[PBE0-D3(BJ)/SMD//B3LYP-D4] Al–O bond cleavage in Al(OH)F(H2O)-OAl(OH)2(H2O) (a cluster model of Al2O3) by F⁻ in aqueous solution, 3 additional explicit water molecules, 1 M etchant, pathway in which the metal first binds the incoming group (remark: this method missed its lab check; includes the metal's uptake of water; the metal may hold too few waters; forms with a further bridge, which can be much lower, were left out): reactant-complex free energy at 25 °C, referenced to the free reactants = -10.1 kJ/mol, activation free energy ΔG‡ from the isolated reactants to TS1 at 25 °C (H transfer with formation of the Al-F bond) = 3.5 kJ/mol, Gibbs free energy of the intermediate (bond intact, new non-water ligand on the metal) relative to the separated reactants at 25 °C = -43.0 kJ/mol, ΔG of TS2 vs. separated reactants (Al–O cleavage, 25 °C) = -14.8 kJ/mol, free energy of the product complex with respect to the isolated reactants at 25 °C = -30.8 kJ/mol
[ωB97M-V/SMD//B3LYP-D4] HO2⁻ oxidation of the germanium–hydrogen bond of GeH(GeH3)(OH)-H, a cluster representing germanium, in aqueous medium, multistep oxidation in 1 M etchant with 3 extra explicit solvent waters (remark: this method missed its lab check): reactant-complex free energy at 25 °C, referenced to the free reactants = 13.5 kJ/mol, relative Gibbs energy of the intermediate adduct (25 °C, separated reactants taken as zero) = 14.3 kJ/mol, free energy of the product complex with respect to the isolated reactants at 25 °C = -356.0 kJ/mol
[LC-ωPBE-D3(BJ)/SMD//B3LYP-D4] NH4⁺-assisted cleavage by F⁻ of the Si–Ge bond in a SiH2(GeH3)-GeH3 cluster representing SiGe in water, 3 additional explicit water molecules, 1 M preassociated etchant, direct pathway without adduct formation (remark: this method missed its lab check): reactant-complex free energy at 25 °C, referenced to the free reactants = 27.3 kJ/mol, Gibbs energy of the first intermediate relative to the separated reactants (with the bond broken and a new group on the center, 25 °C) = 94.1 kJ/mol, ΔG of the second intermediate vs. separated reactants (bond broken, new group bound to the center, 25 °C) = 95.0 kJ/mol, free energy of the H-transfer transition state TS3 relative to the isolated reactants at 25 °C = 98.4 kJ/mol, free energy of the product complex with respect to the isolated reactants at 25 °C = -5.1 kJ/mol
[r²SCAN-D4/SMD//B3LYP-D4] cleavage of the Ge–Ge bond in the Ge cluster model GeH2(GeH3)-GeH3 by aqueous H2F3⁻, direct mechanism with no adduct intermediate, 3 additional explicit waters, etchant concentration 1 mol/L (remark: this method missed its lab check): reactant-complex free energy at 25 °C, referenced to the free reactants = 28.5 kJ/mol, relative free energy of the TS (Ge-F formation, Ge-Ge cleavage and 3 H transfers, separated reactants = 0, 25 °C) = 141.4 kJ/mol, free energy of the product complex with respect to the isolated reactants at 25 °C = 43.3 kJ/mol
[DLPNO-CCSD(T)/CBS//B3LYP-D4 plus ωB97M-V/SMD solvation] the aqueous cleavage of the Si-N bond of SiF3-NHSiH3 (a cluster model of silicon nitride) by water (helped by HF), 3 further explicit waters, etchant at 1 mol/L, associative path (remark: this method missed its lab check): reactant-complex free energy at 25 °C, referenced to the free reactants = 34.1 kJ/mol, relative free energy ΔG of the adduct IM1 at 25 °C (separated reactants taken as zero) = 32.7 kJ/mol, Gibbs free energy change from the isolated reactants to the second transition state (involving 4 H transfers) at 25 °C = 39.0 kJ/mol, Gibbs energy ΔG of the 2nd intermediate (addition complex) relative to the infinitely separated reactants at 25 °C = -4.2 kJ/mol, free energy of the product complex with respect to the isolated reactants at 25 °C = -31.2 kJ/mol
[ωB97M-V/C-PCM//B3LYP-D4] the aqueous cleavage of the Si-C bond of Si(OH)F2-CH2SiH3 (a cluster model of SiC or SiCO) by acid hydrolysis with H3O⁺, 3 further explicit waters, etchant at 1 mol/L, associative path (remark: this method missed its lab check; probably too high, as the hydronium must stay beside the bond): reactant-complex free energy at 25 °C, referenced to the free reactants = 41.2 kJ/mol, free energy of the Si–O bond-forming transition state TS1 relative to the isolated reactants at 25 °C = 68.1 kJ/mol, Gibbs free energy change from the separate reactants to transition state 2 (Si–C bond rupture with 3 H transfers) at 25 °C = 198.1 kJ/mol, free energy of the product complex with respect to the isolated reactants at 25 °C = -21.9 kJ/mol
[r²SCAN-D4/SMD//B3LYP-D4] the aqueous cleavage of the Si-N bond of Si(NH2)3-N(CH3)2 (a cluster model of SiCN) by acid hydrolysis with H3O⁺, 3 further explicit waters, etchant at 1 mol/L, associative path (remark: this method missed its lab check): reactant-complex free energy at 25 °C, referenced to the free reactants = -45.9 kJ/mol, free energy of the Si–O bond-forming transition state TS1 relative to the isolated reactants at 25 °C = -17.7 kJ/mol, relative free energy ΔG of the adduct IM1 at 25 °C (separated reactants taken as zero) = -29.7 kJ/mol, Gibbs free energy change from the isolated reactants to the second transition state (involving 3 H transfers) at 25 °C = -27.2 kJ/mol, Gibbs energy ΔG of the 2nd intermediate (addition complex) relative to the infinitely separated reactants at 25 °C = -100.8 kJ/mol, G(TS3, Si-N breaking + H transfer) − G(separated reactants) at 25 °C = -63.6 kJ/mol
[r²SCAN-D4/SMD//B3LYP-D4] the aqueous cleavage of the Si-Si bond of Si(OH)3-SiH3 (a cluster model of silicon) by HF, 3 further explicit waters, etchant at 1 mol/L, associative path (remark: this method missed its lab check): reactant-complex free energy at 25 °C, referenced to the free reactants = 11.4 kJ/mol, free energy of TS1 with respect to the isolated reactants at 25 °C (Si–F formation with 2 H transfers) = 43.9 kJ/mol, relative Gibbs energy of the intermediate adduct (25 °C, separated reactants taken as zero) = 29.1 kJ/mol, G(TS2) − G(separated reactants) for Si–Si breaking with 3 H transfers at 25 °C = 67.6 kJ/mol, free energy of the product complex with respect to the isolated reactants at 25 °C = -114.8 kJ/mol
[ωB97M-V/SMD//B3LYP-D4] cleavage of the Ga–P bond by HF in water for the GaCl2(H2O)-PH2 cluster model of GaP, 3 additional explicit water molecules, 1 M etchant, pathway in which the metal first binds the incoming group (remark: this method missed its lab check; includes the metal's uptake of water; the metal may hold too few waters): reactant-complex free energy at 25 °C, referenced to the free reactants = 7.2 kJ/mol, activation free energy ΔG‡ from the isolated reactants to TS1 at 25 °C (H transfer with formation of the Ga-F bond) = 23.8 kJ/mol, Gibbs energy change at 25 °C from the separated reactants to the first intermediate (bond uncleaved, metal bearing a new group other than water) = 4.7 kJ/mol, Gibbs free energy of the second transition state (H transfer) relative to the separated reactants at 25 °C = 45.3 kJ/mol, Gibbs free energy of the second intermediate (bond intact, new non-water ligand on the metal) relative to the separated reactants at 25 °C = -5.9 kJ/mol, free energy of the product complex with respect to the isolated reactants at 25 °C = -20.2 kJ/mol
[PBE0-D3(BJ)/SMD//B3LYP-D4] the aqueous cleavage of the Si-N bond of Si(OH)2-NH in the ring Si(OH)2NH(SiH2NH) (a cluster model of silicon nitride) by water, 3 further explicit waters, in pure water, associative path (remark: this method missed its lab check): reactant-complex free energy at 25 °C, referenced to the free reactants = 7.5 kJ/mol, free energy of the Si–O bond-forming transition state TS1 relative to the isolated reactants at 25 °C = 43.3 kJ/mol, relative Gibbs energy of the intermediate adduct (25 °C, separated reactants taken as zero) = 30.2 kJ/mol, free energy of the product complex with respect to the isolated reactants at 25 °C = -94.1 kJ/mol
[r²SCAN-D4/SMD//B3LYP-D4] aqueous oxidation of the Ge-H bond of GeH(GeH3)2-H (a cluster model of germanium) by H2O2 with HF, one-step oxidation mechanism, with 3 additional explicit waters, etchant as a preformed complex at 1 M (remark: this method missed its lab check): reactant-complex free energy at 25 °C, referenced to the free reactants = 24.4 kJ/mol, Gibbs energy of the transition state relative to the separated reactants (Ge-O forms, H-O forms, Ge-H breaks, O-O breaks and H transfer, 25 °C) = 79.7 kJ/mol, free energy of the product complex with respect to the isolated reactants at 25 °C = -345.6 kJ/mol
[ωB97M-V/C-PCM//B3LYP-D4] the aqueous cleavage of the Zr-O bond of Zr(OH)3-OZr(OH)3 (a cluster model of ZrO2) by H2PO4⁻, 3 further explicit waters, etchant at 1 mol/L, a path on which the metal first binds the new group (remark: this method missed its lab check; includes the metal's uptake of water; the metal may hold too few waters; forms with a further bridge, which can be much lower, were left out): reactant-complex free energy at 25 °C, referenced to the free reactants = -96.9 kJ/mol, free energy of the Zr–O bond-forming transition state TS1 relative to the isolated reactants at 25 °C = -57.0 kJ/mol, Gibbs energy change at 25 °C from the separated reactants to the first intermediate (bond uncleaved, metal bearing a new group other than water) = -155.1 kJ/mol, Gibbs free energy of the second transition state (H transfer) relative to the separated reactants at 25 °C = -92.8 kJ/mol, Gibbs free energy of the second intermediate (bond intact, new non-water ligand on the metal) relative to the separated reactants at 25 °C = -132.3 kJ/mol, Gibbs free energy of TS3 (Zr-O bond formation) relative to the separated reactants at 25 °C = -138.7 kJ/mol
[PBE0-D3(BJ)/SMD//B3LYP-D4] the aqueous cleavage of the Ge-H bond of GeH(GeH3)F-H (a cluster model of germanium) by OH⁻, 3 further explicit waters, etchant at 1 mol/L, associative path (remark: this method missed its lab check): reactant-complex free energy at 25 °C, referenced to the free reactants = 33.3 kJ/mol, relative free energy ΔG of the adduct IM1 at 25 °C (separated reactants taken as zero) = 3.5 kJ/mol, ΔG of the second intermediate vs. separated reactants (bond broken, new group bound to the center, 25 °C) = 89.2 kJ/mol, free energy of the product complex with respect to the isolated reactants at 25 °C = -10.9 kJ/mol
[ωB97M-V/SMD//B3LYP-D4] the aqueous cleavage of the Si-Cl bond of Si(SiH3)3-Cl (a cluster model of silicon after a halogen's etch) by NH3, 3 further explicit waters, etchant at 1 mol/L, associative path (remark: this method missed its lab check): reactant-complex free energy at 25 °C, referenced to the free reactants = 23.9 kJ/mol, free energy of the Si–N bond-forming transition state TS1 relative to the isolated reactants at 25 °C = 37.1 kJ/mol, relative Gibbs energy of the intermediate adduct (25 °C, separated reactants taken as zero) = 2.2 kJ/mol
[ωB97M-V/C-PCM//B3LYP-D4] aqueous reaction Si(NH2)2(OH)-NHSiH3 + OH⁻ (Si–N scission, SiN_x cluster model), no further explicit waters, etchant at 1 mol/L, associative path (remark: this method missed its lab check; with so few waters the separated reactants lie too high, so the etchant seems too reactive): reactant-complex free energy at 25 °C, referenced to the free reactants = -50.1 kJ/mol, activation free energy ΔG‡ from the isolated reactants to TS1 at 25 °C (H transfer with formation of the Si-O bond) = 9.6 kJ/mol, relative Gibbs energy of the intermediate adduct (25 °C, separated reactants taken as zero) = -37.3 kJ/mol, ΔG‡ of the second TS (Si–N scission with H transfer, 25 °C) measured from the separated reactants = 10.8 kJ/mol, free energy of the product complex with respect to the isolated reactants at 25 °C = -62.7 kJ/mol
[LC-ωPBE-D3(BJ)/SMD//B3LYP-D4] OH⁻-mediated Si–N bond scission in the SiBN model cluster Si(OH)3-NHBH2 in water, associative attack at 1 molar etchant, with 3 more water molecules included explicitly (remark: this method missed its lab check): reactant-complex free energy at 25 °C, referenced to the free reactants = -8.1 kJ/mol, free energy of the Si–O bond-forming transition state TS1 relative to the isolated reactants at 25 °C = 51.7 kJ/mol, relative Gibbs energy of the intermediate adduct (25 °C, separated reactants taken as zero) = 22.0 kJ/mol, ΔG‡ of the second TS (Si–N scission with H transfer, 25 °C) measured from the separated reactants = 71.4 kJ/mol, free energy of the product complex with respect to the isolated reactants at 25 °C = -51.0 kJ/mol
[LC-ωPBE-D3(BJ)/SMD//B3LYP-D4] oxidation of the Si–Si bond in the silicon cluster model Si(SiH3)(OH)2–SiH3 by aqueous peracetic acid, multistep oxidation in 1 M etchant with 3 extra explicit solvent waters (remark: this method missed its lab check): reactant-complex free energy at 25 °C, referenced to the free reactants = 12.6 kJ/mol, free energy of TS1 with respect to the isolated reactants at 25 °C (Si–O formation with 3 H transfers) = 74.8 kJ/mol, relative Gibbs energy of the intermediate adduct (25 °C, separated reactants taken as zero) = 51.5 kJ/mol, Gibbs energy of the second transition state relative to the separated reactants (2 Si-O bonds form, Si-Si breaks and O-O breaks, 25 °C) = 94.9 kJ/mol, free energy of the product complex with respect to the isolated reactants at 25 °C = -528.2 kJ/mol
[ωB97M-V/SMD//B3LYP-D4] reaction of the SiO2 model cluster Si(OH)F2-OSiH3 with two molecules of HF in water that breaks the Si–O bond, extra explicit H2O: 3, etchant: 1 mol/L, preassociated, mechanism: associative (remark: this method missed its lab check): reactant-complex free energy at 25 °C, referenced to the free reactants = 31.7 kJ/mol, free energy of the Si–F bond-forming transition state TS1 relative to the isolated reactants at 25 °C = 36.3 kJ/mol, relative free energy ΔG of the adduct IM1 at 25 °C (separated reactants taken as zero) = 15.9 kJ/mol, Gibbs free energy change from the isolated reactants to the second transition state (involving 2 H transfers) at 25 °C = 30.6 kJ/mol, Gibbs energy ΔG of the 2nd intermediate (addition complex) relative to the infinitely separated reactants at 25 °C = 29.6 kJ/mol, Gibbs energy of the fourth transition state relative to the separated reactants (Si-F forms and H transfer, 25 °C) = 24.0 kJ/mol
[ωB97M-V/SMD//B3LYP-D4] the aqueous cleavage of the Si-C bond of SiF3-CH3 (a cluster model of a low-k organosilicate) by HF, 3 further explicit waters, etchant at 1 mol/L, associative path (remark: this method missed its lab check): reactant-complex free energy at 25 °C, referenced to the free reactants = 31.4 kJ/mol, free energy of TS1 with respect to the isolated reactants at 25 °C (Si–F formation with 2 H transfers) = 43.9 kJ/mol, relative Gibbs energy of the intermediate adduct (25 °C, separated reactants taken as zero) = 26.1 kJ/mol, Gibbs energy of the second transition state relative to the separated reactants (Si-O forms, Si-C breaks and 2 H transfers, 25 °C) = 141.5 kJ/mol, free energy of the product complex with respect to the isolated reactants at 25 °C = -67.5 kJ/mol
[ωB97M-V/C-PCM//B3LYP-D4] aqueous oxidation of the Si-H bond of SiH(SiH3)2-H (a cluster model of silicon) by H2O2 with HF, one-step oxidation mechanism, with 3 additional explicit waters, etchant as a preformed complex at 1 M (remark: this method missed its lab check): reactant-complex free energy at 25 °C, referenced to the free reactants = 36.2 kJ/mol, free energy of the product complex with respect to the isolated reactants at 25 °C = -384.5 kJ/mol
[ωB97M-V/C-PCM//B3LYP-D4] aqueous oxidation of the Si-Si bond of Si(SiH3)(OH)2-SiH3 (a cluster model of silicon) by H2O2 with H3O⁺, 3 extra waters included explicitly, relative to the preassociated etchant at 1 M, multistep oxidation path (remark: this method missed its lab check): reactant-complex free energy at 25 °C, referenced to the free reactants = 5.9 kJ/mol, relative Gibbs energy of the intermediate adduct (25 °C, separated reactants taken as zero) = 51.5 kJ/mol, G_rel of TS2 (Si–O formation, Si–Si and O–O scission, 3 × H transfer, 25 °C, zero at isolated reactants) = 89.6 kJ/mol, free energy of the product complex with respect to the isolated reactants at 25 °C = -552.7 kJ/mol
[PBE0-D3(BJ)/SMD//B3LYP-D4] the aqueous cleavage of the Si-O bond of Si(OH)2F-OSi(OH)3 (a cluster model of SiO2) by OH⁻, 1 further explicit water, etchant at 1 mol/L, associative path (remark: this method missed its lab check; with so few waters the separated reactants lie too high, so the etchant seems too reactive): reactant-complex free energy at 25 °C, referenced to the free reactants = -67.2 kJ/mol, activation free energy ΔG‡ from the isolated reactants to TS1 at 25 °C (H transfer with formation of the Si-O bond) = -21.3 kJ/mol, relative Gibbs energy of the intermediate adduct (25 °C, separated reactants taken as zero) = -58.9 kJ/mol, ΔG of TS2 vs. separated reactants (Si–O cleavage, 25 °C) = -21.8 kJ/mol, free energy of the product complex with respect to the isolated reactants at 25 °C = -52.4 kJ/mol
[PBE0-D3(BJ)/SMD//B3LYP-D4] HO2⁻ oxidation of the germanium–hydrogen bond of Ge(GeH3)2F-H, a cluster representing germanium, in aqueous medium, multistep oxidation in 1 M etchant with 3 extra explicit solvent waters (remark: this method missed its lab check): reactant-complex free energy at 25 °C, referenced to the free reactants = 14.4 kJ/mol, relative Gibbs energy of the intermediate adduct (25 °C, separated reactants taken as zero) = -5.7 kJ/mol, TS2 free energy relative to the sum of the isolated reactants (H-O forms as Ge-H and O-O break with H transfer, T = 25 °C) = 90.8 kJ/mol, free energy of the product complex with respect to the isolated reactants at 25 °C = -373.0 kJ/mol
[PBE0-D3(BJ)/SMD//B3LYP-D4] HF attack on cluster-modeled low-k organosilicate (Si(OSiH3)2(OH)-CH3) in water with Si-C bond rupture, associative attack at 1 molar etchant, with 3 more water molecules included explicitly (remark: this method missed its lab check): reactant-complex free energy at 25 °C, referenced to the free reactants = 21.9 kJ/mol, free energy of TS1 with respect to the isolated reactants at 25 °C (Si–F formation with 2 H transfers) = 70.2 kJ/mol, relative Gibbs energy of the intermediate adduct (25 °C, separated reactants taken as zero) = 63.8 kJ/mol, ΔG of TS2 vs. separated reactants (Si–C cleavage + H transfer, 25 °C) = 169.5 kJ/mol, free energy of the product complex with respect to the isolated reactants at 25 °C = -76.1 kJ/mol